Computed values

clean ruthenium (10-10) surface, reaction MoCl5 → MoCl4* + Cl* at a full inhibitor layer of aniline (bound by aniline → C6H6N* + ½ H2; 3.3 per nm²), 0.92 nm² cell | optB88-vdW//r2SCAN+rVV10 (remark: not checked against measurements; its electronic state is in doubt; r2SCAN+rVV10's magnetism here may be an artefact; the inhibitors move aside, over an unknown barrier) | TS energy relative to separated reactants: -0.85 eV | ΔE‡ shift of the TS level by the inhibitor (inhibited − uninhibited, best site on each): 5.73 eV | ΔE, separated reactants → adsorbed products: -0.86 eV
clean copper (111) surface, reaction HfCp(NMe2)3 → Hf(C5H5)(NMe2)2* + NMe2* (HfCp(NMe2)3 = (cyclopentadienyl)tris(dimethylamido)hafnium) at a full inhibitor layer of octylphosphonic acid (bound by OctPO3H2 → PC8H18O3* + ½ H2; 5.4 per nm²), less one molecule per cell,, 1.48 nm² cell | r2SCAN+rVV10 (remark: not checked against measurements; a surface atom is drawn up, over an unknown barrier; from a constrained structure, not a true saddle; the inhibitors move aside, over an unknown barrier; the reference layer relaxed to a lower form) | TS energy relative to separated reactants: 4.42 eV | activation barrier relative to the adsorbed state: 5.02 eV | ΔE‡ shift of the TS level by the inhibitor (inhibited − uninhibited, best site on each): 5.19 eV
bare TiN(100), reaction Ru(cymene)(chd) → Ru(cymene)* + chd* (Ru(cymene)(chd) = (1,3-cyclohexadiene)(p-cymene)ruthenium) at a full inhibitor layer of acetylacetone (enol) (bound by Hacac → C5H7O2* + ½ H2; 3.4 per nm²), 1.78 nm² cell | rev-vdW-DF2//r2SCAN+rVV10 (remark: not checked against measurements; a surface atom is drawn up, over an unknown barrier; from a constrained structure, not a true saddle; its electronic state is in doubt) | TS energy relative to separated reactants: 6.57 eV | activation barrier relative to the adsorbed state: 7.21 eV
amorphous HfO2 with 6.7 OH/nm², reaction O-H* + HfCl4 → O-HfCl3* + HCl at a full inhibitor layer of CF3C2H4SH (bound by CF3C2H4SH + OH* → C3H4SF3* + H2O; 3.3 per nm²), less one molecule per cell,, 1.19 nm² cell | optB88-vdW//r2SCAN+rVV10 (remark: not checked against measurements; one patch of a glass that a learned potential made) | TS energy relative to separated reactants: -0.74 eV | activation barrier relative to the adsorbed state: 0.79 eV | ΔE‡ shift of the TS level by the inhibitor (inhibited − uninhibited, best site on each): 0.75 eV | ΔE, separated reactants → adsorbed products: -0.90 eV | reaction energy from the separated reactants to the separated products: -0.60 eV
amorphous SiO2 with 4.1 OH per nm², reaction [C4H12NSi]* + CoCp(CO)2 → [C4H12NSi]Co(C5H5)(CO)* + CO (CoCp(CO)2 = dicarbonyl(cyclopentadienyl)cobalt) at a full inhibitor layer of bis(dimethylamino)dimethylsilane (bound by SiMe2(NMe2)2 + H* → SiC4H12N* + C2H7N; 2.1 per nm²), less one molecule per cell,, 1.45 nm² cell | optB88-vdW//r2SCAN+rVV10 (remark: not checked against measurements; one patch of a glass that a learned potential made; the reference layer relaxed to a lower form; the slab has a lower form) | TS energy relative to separated reactants: 1.10 eV | activation barrier relative to the adsorbed state: 1.97 eV | ΔE, separated reactants → adsorbed products: 0.97 eV | reaction energy from the separated reactants to the separated products: 1.17 eV
(2×1)-O/W(110) with 1/2 ML of O at 3-fold sites, reaction Mo(CO)6 → Mo(CO)5* + CO*, 1.13 nm² cell | rev-vdW-DF2//r2SCAN+rVV10 (remark: r2SCAN+rVV10 missed its lab check on barriers) | TS energy relative to separated reactants: -0.45 eV